* β-Si$_3$N$_4$(0001) (θ_F = 6.0 nm⁻², θ_NH = 6.0 nm⁻²), etch step (*N)2(*NH)SiF + Cl(g) → (*N)2SiClF + *NH• (Cl• breaking the Si-N back bond (to *NH), from the Si side), in-plane supercell area: 1.50 nm2: HSE06-D3(BJ)//r2SCAN+rVV10 with a ωB97M-V cluster correction (remark: r2SCAN+rVV10 missed its lab check on barriers; a higher saddle may lie on the way; a lower path may exist; any barrier to the etchant's arrival is left out; semilocal DFT tends to lower or remove radicals' barriers; the saddle covers only a later part of the step; the saddle may be that of another motion; without the halogen atom's spin-orbit coupling) energy of the TS referenced to the separated reactants 4.35 eV
* gaseous BMeEt, name: ethyl(methyl)boron: binary-encounter-Bethe (BEB) theory on G0W0 levels//ωB97X-D3(BJ) (remark: not checked against measurements) electron-impact TICS at 8 eV 0.0924 Å², electron-impact TICS at 10 eV 0.411 Å², electron-impact TICS at 12 eV 0.722 Å², electron-impact TICS at 15 eV 1.75 Å², electron-impact TICS at 20 eV 4.47 Å², electron-impact TICS at 30 eV 8.28 Å²
* zirconium carbide (ZrC) (Fm$\bar{3}$m), vacancy-mediated manganese diffusion, substitutional on the C site, paired with V_C: r2SCAN (remark: not checked against measurements; a lower path may be missing; activation energies built on it missed their lab check) 3D migration barrier 2.42 eV, peak energy of the highest impurity–vacancy exchange step, measured from the most strongly bound impurity–vacancy pair 2.42 eV
* diamond (carbon), nitrogen–oxygen defect pair (NC–OC), charge 0, spin 1/2, about Cs symmetry, nucleus: O with 2 C at 1.39 Å, part of the defect, 2.01 Å from the atom with the most spin: r2SCAN on HSE06 geometries (remark: in a test radical the isotropic part was over 25% off the all-electron value) ¹⁷O isotropic hyperfine coupling constant -215 MHz, A$_{dip}$(¹⁷O) (A∥ = A$_{iso}$ + 2A_dip) -14.2 MHz
* a-InGaZnO (In:Ga:Zn = 2:3:1), O atom (bonded to 1 In and 2 Ga; 2.98 Å from the defect) at an O vacancy (charge 0; the missing O was bonded to 2 In and 2 Ga; nearest metals In at 1.9 Å, Ga at 1.9 Å, Ga at 2.4 Å, In at 2.4 Å and In at 3.6 Å): HSE06 on r2SCAN geometries (remark: such values missed their lab check; a learned potential made the glass) ¹⁷O quadrupolar coupling constant C_Q 5.81 MHz
* near-interface O dangling bond bonded to three Hf for a-HfO$_2$ on 1L-MoS$_2$, 1.4 Å into the amorphous HfO2 from interface 2, total charge 0, reaction: O-H → bare O + H on a nearby anion: r2SCAN+rVV10 + transition-state theory with a kT/h prefactor (remark: one path at one site in one model; not checked against measurements) log10 of the ZPE-corrected forward rate constant in s⁻¹ at 125 °C 9.8, log10 of the ZPE-corrected forward rate constant in s⁻¹ at 400 °C 11.3, zero-point-corrected log10 of the reverse reaction rate in s⁻¹ at 125 °C 9.6, zero-point-corrected log10 of the reverse reaction rate in s⁻¹ at 400 °C 11.2
* non-crystalline In-Ga oxide of metal composition In:Ga = 3:1, In atom (bonded to 5 O; 3.45 Å from the defect) (the higher in coupling of 2 such) at an O vacancy with one H 3.7 Å away (charge -1; as H on metal; the missing O was bonded to 2 In and 1 Ga; the metals nearest to the vacant site are In at 2.0 Å, In at 2.0 Å, In at 3.4 Å, In at 3.4 Å and In at 3.5 Å): LAK on r2SCAN geometries (remark: such values missed their lab check, which had only other elements; a learned potential made the glass; metals trap two of the electrons, and in HSE06 such forms are almost never as stable as charge +1) ¹¹⁵In quadrupole coupling C_Q (eQV_zz/h) 274 MHz
* a-InGaZnO$_4$ with 6.9 surface OH sites per nm², band of the bend of OH bonded to Ga and In (the higher in wavenumber of 2 such; one mode per cell) at the reacting site before the step O-GaMe2* + H2O → O-GaMe(OH)* + CH4 (earlier: GaMe3 binds at O-H and loses Me as CH4), slab model with a cell area of 1.2 nm²: PBEsol (remark: not checked against measurements; one small patch, and a learned potential made the glass; noisy force constants) IR intensity per cell from the dynamic dipole normal to the surface 7.6 km/mol